First-principles data

IrSn2 [Fm-3m] | r²SCAN | enthalpy of formation: -0.3 eV/atom
C2 S1 Y2 [C2/m] | r²SCAN+rVV10 | net magnetic moment μ: 0.0 Bohr magnetons per atom
H1 Ni5 Y1 [P3m1] | r²SCAN | enthalpy of formation: -0.2 eV/atom
Sb4 Te3 [R3m] | rev-vdW-DF2 | enthalpy of formation: -0.1 eV/atom